Compound; Case; Theory; Remark; Valence band edge Ev at the zone centre relative to the vacuum above the top surface [eV]; Layer-projected weight of the valence band maximum (VBM) on layer 1 from the bottom [%]; Layer-projected weight of the valence band maximum (VBM) on layer 2 from the bottom [%]; Conduction band edge at K with respect to the vacuum level above the slab [eV]; Proportion of the conduction-band-edge state localised in layer 1 from the bottom [%]; Proportion of the conduction-band-edge state localised in layer 2 from the bottom [%]
bilayer of WSiGeN4 (N-Si-N-W-N-Ge-N from the bottom) on WSiGeN4 (N-Ge-N-W-N-Si-N from the bottom) in AbBcBbA CbBaBbC stacking; sites lettered from the bottom, anions in capitals; r2SCAN+rVV10; not checked against measurements; -5.526; 50; 50; -3.748; 50; 50